Crystal  Space group  Theory  Energy of formation [eV per atom]
Sc6CSe3  P21/c, no. 14  r²SCAN  -1.21
Ca8Ag2Au  C2/m, no. 12  r²SCAN  -0.26
AgCuOTe  P4/nmm, no. 129  r²SCAN  -0.27
Rb3Tl2US6  C2/m, no. 12  r2SCAN+rVV10  -1.14
Au4In2Ga  Cmcm, no. 63  r²SCAN  -0.13
Hf3AgN  Cmcm, no. 63  r²SCAN  -0.85
NaRaScSi2O7  P21/m, no. 11  r²SCAN  -3.17
Sc4Cu2AgGa  R-3m, no. 166  r²SCAN  -0.37
Cs2KPmCl6  P21/c, no. 14  r2SCAN+rVV10  -2.53
BaNiZn2  Cmcm  r²SCAN  -0.21
Fr2Zn2S3  C2/m, no. 12  r2SCAN+rVV10  -1.13
NbV2Ga  P4/mmm, no. 123  r²SCAN  -0.26
BaPbI4  C2/m, no. 12  r2SCAN+rVV10  -1.35
Hf3Zr4  P63/m, no. 176  r²SCAN  0.01
Sc2TiNiCu2Al3  Amm2, no. 38  r²SCAN  -0.50
V2OF7  Cm, no. 8  r2SCAN+U+rVV10  -2.77
AgHg3Cl8  P-1, no. 2  r2SCAN+rVV10  -0.76
Ta2Ru5CuB2  P4/mbm, no. 127  r²SCAN  -0.41
ZnMnAsO6  P-31c, no. 163  r2SCAN+U  -1.47
MnNiCu14  Amm2  r²SCAN  0.00
MgRhZn  Amm2, no. 38  r²SCAN  -0.43
Ag2InAl  P4/mmm  r²SCAN  0.02
Rb6H2ICl3  C2/m, no. 12  r2SCAN+rVV10  -1.47
Y2BiRuO8  Cmmm, no. 65  r²SCAN  -2.16